Computed values

Crystal; Symmetry; Method; Result
Sn2Sr3Ra; Pmc2_1; DFT (r2SCAN); "mean Bader basin volume (Ra) 38.7 Å³; mean Bader basin volume (Sr) 24.8 Å³; mean Bader basin volume (Sn) 66.6 Å³"
CuEr2KS4; Cmcm; DFT (r2SCAN); distance to the next valence band 0.11 eV
GaLa3Sb; P2_1/m; r2SCAN+rVV10; states at Fermi level with spin-orbit coupling 0.46 per eV per atom
Fe2CeF8; Cm; r2SCAN+U; volume 13.1 Å³ per atom